| compound | symmetry | method | remark | formation energy per atom [eV per atom] |
|---|---|---|---|---|
| Ti3Ga5 | Pmmm | HSE06 | doubtful: it includes the strain energy of another functional's geometry | -0.49 |
| intermetallic U2Pt2In | P4/mbm | MACE-MPA-0 (machine-learned potential) | not the ground state | -0.54 |